DFT results

## surface-fluorinated (-111)-oriented monoclinic HfO$_2$ (fluorine areal density 18.3 nm⁻²), surface Hf atom (bonded to 4 F and 4 O; 2.2 Å below the adsorbate-free surface's top heavy atom; one of 2 alike) beside intact adsorbed TiCl4, coverage 0.76 per nm²
r2SCAN ΔSCF on r2SCAN+rVV10 geometries results
remark: its lab check passed, but had no case like this; the surface is metastable, as it has a lower form; partly dissociated, with a bond stretched by over 18%; a bond of the surface opens; less sure for a transition metal in a compound
E$_B$(Hf 4f7/2) − E$_B$(substrate Hf 4f7/2): 0.97 eV
Hf 4f7/2 XPS shift due to initial-state effects, measured from the substrate's own peak: 0.63 eV
final-state term of ΔE$_B$(Hf 4f7/2) relative to the substrate peak: 0.34 eV